Calculated properties

formula; space group; system; theory; remark; result
Ga2O3 (amorphous); -; O atom (bonded to 3 Ga at 1.85 to 1.91 Å) (the lower in coupling of 2 such), undefected host, quenched structure no. 6; HSE06 on r²SCAN geometries; "such values missed their lab check; a learned potential made the glass"; nuclear quadrupole coupling constant C_Q of ¹⁷O 6.20 MHz
O vacancy in amorphous In2O3 (in cells of 150 atoms); -; mean across sites; r²SCAN + transition-state theory; "a learned potential made the glass; not checked against measurements; leaves out hops that are too fast for the theory, which lowers the mean"; "lg(k/s⁻¹) of lowest-barrier vacancy hopping at 100 °C in charge state +2 3.9; lg(k/s⁻¹) of lowest-barrier vacancy hopping at 250 °C in charge state +2 6.4; lg(k/s⁻¹) of lowest-barrier vacancy hopping at 400 °C in charge state +2 7.9"
amorphous In-Ga oxide (In:Ga = 3:1); -; "O atom (bonded to 4 In; to 3 In without the defect; 3.58 Å from the defect) at interstitial H (charge -1; as a hydroxyl; nearest metals In at 2.6 Å, In at 2.6 Å, In at 2.9 Å, In at 3.2 Å and In at 3.5 Å)"; DFT (r2SCAN); "not checked against measurements; a learned potential made the glass; metals trap two of the electrons, and in HSE06 such forms are almost never as stable as charge +1; without the cell's charged background, about 0.2 eV higher per unit of positive charge; with the core hole its sign may differ"; "initial-state oxygen 1s core-electron binding energy minus its mean value in the film without defects 0.34 eV; initial-state O 1s core-level shift (CLS) from the same atom's binding energy in the pristine structure 0.96 eV"
an extra Rh atom in amorphous silicon oxycarbide with 9% C and no H; -; charge +3, Fermi level at mid-gap, mean over cells' lowest sites; PBEsol on r²SCAN geometries; "not checked against measurements; the glass is a bond-switching model"; "formation energy in the Rh-rich limit (bulk Rh reference) 8.64 eV; solution energy (atomic Rh reference) 1.96 eV"
reaction Hf(CpH)(NH2)CpCl* → Hf(CpH)(NH2)(Cp)* + Cl* on Hf/N-terminated HfN(100); -; -; RPBE//rev-vdW-DF2; this method puts whole depositions too far uphill; ΔE of reaction with adsorbates at infinite separation -0.26 eV
hydroxylated monoclinic HfO2(001), with 7.6 bridging OH per nm², then modified (OH replaced by F: 0.9 per nm²); -; recoil ejection of HfF from the surface, whole-group outward normal kick of HfF (shared ligands counted), surface bonds 5 Hf-O + 1 F-Hf, Hf depth 1.75 Å below the highest atom, 1.06 nm² cell at 0 K; DFT (r2SCAN); -; mean Bader charge on the bonded O neighbors before the kick -1.31 e
ZnO; -; copper–silicon defect pair (CuZn–SiZn), charge +2, spin 1/2, about C1 symmetry, nucleus: Cu with 3 O at 1.88 to 1.89 Å, part of the defect and with the most spin; DD-PBE0 on HSE06 geometries; not checked against measurements; nuclear quadrupole coupling constant e²qQ/h of ⁶³Cu 79.0 MHz
gaseous ZnCpMe; -; name: (cyclopentadienyl)(methyl)zinc; G0W0@ωB97X-D3(BJ)//ωB97X-D3(BJ); not checked against measurements; "IE of occupied level 2, numbered from the top with degenerate levels merged 10.0 eV; IE of occupied level 3, numbered from the top with degenerate levels merged 13.2 eV; IE of occupied level 4, numbered from the top with degenerate levels merged 13.8 eV; IE of occupied level 5, numbered from the top with degenerate levels merged 16.1 eV; IE of occupied level 6, numbered from the top with degenerate levels merged 16.4 eV; IE of occupied level 7, numbered from the top with degenerate levels merged 17.7 eV"
α-Al2O3; No. 167; lanthanum–zirconium defect pair (LaAl–ZrAl), charge 0, spin 1/2, about C3 symmetry, nucleus: O with 4 Al at 1.85 to 1.99 Å, 3.47 Å from the atom with the most spin, mean of 3 alike; hybrid DFT (HSE06); -; "a_iso(¹⁷O) -1.49 MHz; electron–nuclear dipolar coupling constant T for ¹⁷O (A∥ = A_iso + 2T) -0.41 MHz; ¹⁷O nuclear quadrupole coupling e²Qq/h 2.24 MHz; asymmetry parameter of the electric-field-gradient (EFG) tensor 0.47; Voronoi spin population of the atom 0.006 electrons; p-projected spin magnetization within the atom's PAW sphere 0.001 electrons"
SiHCl3 adsorbed on Si-terminated tetragonal WSi2(112) precovered with 4.8 CH3 per nm²; -; 1.24 nm² cell; r²SCAN+rVV10//rev-vdW-DF2; the same calculation in rev-vdW-DF2 missed its lab check on clean surfaces; "energy of adsorption (negative = exothermic) -0.30 eV; weakening of adsorption relative to the clean surface (positive if weaker) 0.11 eV"
amorphous SiO2 with 1.4 free OH per nm²; -; "etch step (*O)2SiF2 + HF(g) + NH3(g) → (*O)SiF3 + *OH + NH3(g) (HF breaking the Si-O back bond, with NH3 as the proton's relay; once the site has reacted with 1 HF), at the Si that starts bonded to F at 1.58, F at 1.58, O at 1.59 and O at 1.61 Å, whose 1.59 Å bond breaks, 1.45 nm² cell"; rev-vdW-DF2//r²SCAN+rVV10; "not checked against measurements; one patch of a glass that a learned potential made; one site of one small amorphous model; the surface is metastable, as it has a lower form"; co-adsorption energy of the two reactant molecules (negative if bound) -1.28 eV
GaN; -; aluminum–zinc defect pair (AlGa–ZnGa), charge 0, spin 1/2, about C1 symmetry, nucleus: Ga with 4 N at 1.93 to 1.96 Å, 1.95 Å from the atom with the most spin, the 2nd highest in isotropic coupling's size of 3 such; hybrid DFT (HSE06); -; "CQ(⁶⁹Ga) 13.1 MHz; asymmetry parameter of the electric-field-gradient (EFG) tensor 0.42; Voronoi spin population of the atom -0.006 electrons; spin-up minus spin-down s occupation in the atom's PAW sphere -0.005 electrons; p-projected spin magnetization within the atom's PAW sphere -0.008 electrons; atomic d spin population ρd (PAW sphere) 0.008 electrons"
GaInZnO4; No. 160; cerium at the indium position (CeIn), ordered approximant, 1e20 defects/cc, each with charge +1, excl. free-carrier scattering, directional avg.; r²SCAN + T-matrix and Boltzmann transport; "this method missed its lab check on dopants that give free carriers; the defect's scattering is probably a little low; the real, disordered material conducts heat much less well"; "phonon heat conductivity at a temperature of 200 K 37.1 W/m·K; phonon heat conductivity at a temperature of 400 K 15.8 W/m·K; phonon heat conductivity at a temperature of 600 K 10.0 W/m·K"
hydroxylated rutile SnO2 (110) surface (4.7 terminal OH/nm², 4.7 bridging OH/nm²) after Br substitution of 0.8 OH/nm²; -; reaction OH(surface) + 1/2 Br2(g) → Br(surface) + 1/2 O2(g) + 1/2 H2(g), periodic surface cell, 1.29 nm² in area; HSE06//r²SCAN+rVV10; "not checked against measurements; sensitive to the slab's thickness"; mean reaction energy between zero coverage and this coverage 1.59 eV
amorphous In-Ga-Zn oxide (In:Ga:Zn = 2:1:3); -; "Zn atom (with a share of the trapped electrons; neighbours O at 1.96, 1.96 and 1.97 Å; H at 1.61 Å; nearest metal Zn at 2.83 Å; 1.61 Å from the defect) at an O vacancy holding one H (charge -1; as H on metal; the missing O was bonded to 2 In and 2 Zn; nearest metals Zn at 1.5 Å, In at 1.7 Å, Zn at 2.1 Å, In at 2.5 Å and In at 3.5 Å)"; LAK on r²SCAN geometries; "such values missed their lab check; a learned potential made the glass; it may ionize in a larger cell; metals trap two of the electrons, and in HSE06 such forms are almost never as stable as charge +1"; "electric quadrupole interaction constant C_Q(⁶⁷Zn) 21.9 MHz; EFG tensor asymmetry 0.67"
bare diamond(001) (2×1) surface; -; neutral P atom on C's site, slab model with a 1.01 nm² lateral cell; RPBE//r²SCAN+rVV10; "r2SCAN+rVV10 missed its lab check; a carrier lies partly on the slab's underside; its electronic state is in doubt; the reference's carrier lies at the surface, so it depends on that one's depth"; "ΔE(9→3) between dimer rows, negative when favorable -2.39 eV; E(layer 4, between dimer rows) − E(layer 9) -1.67 eV; segregation energy to the 4th atomic layer from the 9th, under a dimer row (negative = energetically favored) 0.02 eV; sixth-layer segregation energy, referenced to the ninth layer, negative if favourable -0.39 eV"
ordered Mg0.25Zn0.75Se; No. 215; palladium at the magnesium position (PdMg), ordered alloy, elemental reference states for all atomic chemical potentials; rev-vdW-DF2 with HSE06 band edges; not checked against measurements; "formation energy (EF = Eg/2) 3.60 eV; most stable charge state with the Fermi level at midgap 0.00 e"
reaction TiCpCl3* → TiCpCl2* + Cl* on Al-terminated Al3Ti(110) precovered with 17.1 H per nm²; -; slab area 1.4 × 10⁻¹⁴ cm² per cell; rev-vdW-DF2; "this method missed its lab check on clean surfaces' barriers; the layer rearranges into a higher form than its reference, and a lower one may exist; the search may have missed a lower arrangement of the layer; it binds differently on the clean surface"; transition-state energy relative to that on the clean surface, both referenced to the gas phase -0.26 eV
gaseous GaF2(NH2); -; name: amidodifluorogallium; G0W0@ωB97X-D3(BJ)//ωB97X-D3(BJ); not checked against measurements; "IE of occupied level 2, numbered from the top with degenerate levels merged 14.2 eV; IE of occupied level 3, numbered from the top with degenerate levels merged 14.5 eV; IE of occupied level 4, numbered from the top with degenerate levels merged 14.9 eV; IE of occupied level 5, numbered from the top with degenerate levels merged 15.3 eV; IE of occupied level 6, numbered from the top with degenerate levels merged 15.5 eV; IE of occupied level 7, numbered from the top with degenerate levels merged 17.4 eV"
aqueous cleavage of the Ge-O bond of Ge(GeH3)2(OH)-OGeH3 (a cluster model of germanium's native oxide) by HF with H3O⁺; -; adduct-free direct pathway, 1 M etchant as a preformed complex, 3 added explicit waters; r²SCAN-D4/SMD//B3LYP-D4; "this method missed its lab check; the change with temperature is unreliable; a lower path may exist"; log10 k (Eyring, per bond, k in s⁻¹, 80 °C, 1 M preassociated etchant) 8.0
NH3* + O* → NH2* + OH* step on the (100) surface of Ir; -; -; harmonic transition-state theory on rev-vdW-DF2; this method missed its lab check on barriers; log₁₀(k_−1/s⁻¹), reverse step, per site with θ = 1 for each reacting adsorbate, T = 300 °C 5.9
an extra Ge atom in amorphous Si2N2O; -; mean over cells' lowest sites; HSE06 on r²SCAN geometries; "not checked against measurements; a learned potential made the glass; the guest binds to a flaw of the glass in some cells"; transition level ε(2+/0) measured from the VBM 1.65 eV
surface reaction NiCl2* → NiCl* + Cl* on nickel-terminated δ-Ni2Si(100) (axes b < a < c) precovered with 11.5 hydrogen atoms/nm²; -; slab area 1.05 × 10⁻¹⁴ cm² per cell; r²SCAN+rVV10//rev-vdW-DF2; "this method puts whole depositions too far uphill; the layer rearranges into a higher form than its reference, and a lower one may exist"; ΔE of reaction with adsorbates at infinite separation -0.63 eV
m-ZrO2; -; vanadium at the zirconium position, μ_tot(q = +2) = 1 μB, μ_tot(q = +1) = 0 μB; HISS; the same atoms are lower as another defect; "generalized coordinate change ΔQ, charge states +2/+1 2.64 amu^½ Å; largest shift in atomic position between the relaxed +2 and +1 charge states 0.15 Å"
amorphous oxide of Ga and Zn in the atomic ratio 2:1; -; "O atom (of those within 4 Å) whose 1s level changes most at an O vacancy holding one H (charge -1; with two electrons trapped on metals)"; LAK ΔSCF on r²SCAN geometries; "not checked against measurements; a learned potential made the glass; without the cell's charged background, about 0.2 eV higher per unit of positive charge; some sites may ionize in a larger cell; some sites include a lasting rearrangement of the glass"; O 1s core-level shift (CLS) from the mean O 1s binding energy of the defect-free film, averaged over the 4 sites with 1 Ga and 2 Zn nearest neighbours -0.90 eV
vacuum-separated ZrO2 (001) slab containing 6 cation layers and constructed from the monoclinic structure (space group P21/c); -; p(2×1), clean surfaces, 2 substitutional Dy at Zr sites with 1 O vacancy per 54 Å² cell, dopants in the surface cation layer; PBEsol on r²SCAN+rVV10 geometries; "the same calculation in r2SCAN+rVV10 missed its lab check; includes the doped film's leaving its phase with the dopants in the middle"; segregation energy of dysprosium relative to the middle of the film, negative if favourable -0.187 eV per Dy
acid (H3O⁺) hydrolysis of the In–O bond of the In silicate cluster model In(OH)2(H2O)–OSi(OH)3 in water; -; 3 more waters included explicitly, 1 mol dm⁻³ etchant, proceeds by hydrolysis; r²SCAN-D4/SMD//B3LYP-D4; "this method missed its lab check; includes the metal's uptake of water; the metal may hold too few waters; forms with a further bridge, which can be much lower, were left out"; free energy of the product complex with respect to the isolated reactants at 25 °C -52.5 kJ mol⁻¹
pre-reaction complex of the gas-phase oxidative addition IrCl(CO)2 + CH3CH2I → Ir(C2H5)ClI(CO)2; -; total electron spin 0; ωB97X-D3(BJ); -; "entropy relative to the separated reactants at 298 K and 1 bar -167.3 J/(mol K); Σq_Hirshfeld (atoms of reactant 1) -0.30 e"
MgO; Fm-3m; N on O's site next to interstitial H, charge +1, spin 1/2, about Cs symmetry, nucleus: N with 1 H at 1.02 Å and 6 Mg at 2.17 to 2.30 Å, part of the defect and with the most spin; r²SCAN on HSE06 geometries; in a test radical the isotropic part was over 25% off the all-electron value; "¹⁴N isotropic hyperfine coupling constant 36.6 MHz; axial part b of the ¹⁴N hyperfine interaction (A∥ = a_iso + 2b) 32.9 MHz"
bare, unpassivated (100) TiN; -; "surface Ti atom (bonded to 5 N, and to Si of the adsorbate; level with the adsorbate-free surface's top heavy atom) beside the adsorbed product of the step Si2H6 → SiH3* + SiH3*, surface coverage 0.86 nm⁻²"; PBEsol ΔSCF on r²SCAN+rVV10 geometries; "its lab check passed, but had no case like this; the product may have lower forms"; ΔEB(Ti 2p3/2) relative to the substrate line -0.11 eV
gas-phase protolysis Ni(CH2CHCH2)Cp + CH3CH2OH → Ni(CH2CHCH2)(CH3CH2O) + CpH; -; -; r²SCAN-D4//ωB97X-D3(BJ); the same calculation in ωB97M-V missed its lab check on transition metals' reaction enthalpies; 298 K reaction enthalpy 127.5 kJ mol⁻¹
amorphous Ga-Zn oxide (Ga:Zn = 1:2); -; O atom (bonded to 1 Ga and 2 Zn at 1.81 to 1.94 Å), defect-free, quenched sample 3; HSE06 on r²SCAN geometries; "such values missed their lab check; a learned potential made the glass"; nuclear quadrupole coupling constant C_Q of ¹⁷O 4.79 MHz